Simulation summary

With r2SCAN+rVV10, we obtain for GaN (wurtzite), Be content 4.17% and Hf content 4.17% of cation sites (relaxed lattice parameters and positions (zero stress), one Ga₄₄Be₂Hf₂N₄₈ SQS, no configurational averaging) an effective coordination number (ECN) of N of 4.0 and a mean bond length at N sites of 1.942 angstrom.
With r2SCAN+rVV10, we obtain for magnesium and tin co-doped zinc blende AlN, 8.33 at.% Mg and 8.33 at.% Sn on the cation sublattice (relaxed lattice parameters and positions (zero stress), one Al₄₀Mg₄Sn₄N₄₈ SQS, no configurational averaging) an effective coordination number (ECN) of N of 3.9 and a mean bond length at N sites of 1.914 angstrom.
Calculations on layered hexagonal AlN alloyed with Sr and Ti (8.33% and 8.33% of the cation sublattice, respectively), flat layers imposed (relaxed lattice parameters and positions (zero stress), one Al₄₀Sr₄Ti₄N₄₈ SQS, no configurational averaging) with r2SCAN+rVV10 yield an effective coordination number (ECN) of N of 4.2 and a mean bond length at N sites of 1.964 angstrom.
With r2SCAN+rVV10, we obtain for Al₀.₇₅Sc₀.₂₅N:Si with compensating cation vacancies, layered hexagonal with the layers fixed flat, cation-site fractions 6.25% Si and 2.08% vacant (0% biaxial strain relative to the wurtzite phase's (0001) plane, one Al₃₂Sc₁₂Si₃N₄₈ SQS cell) an effective coordination number (ECN) of N of 3.4 and a mean bond length at N sites of 1.869 angstrom.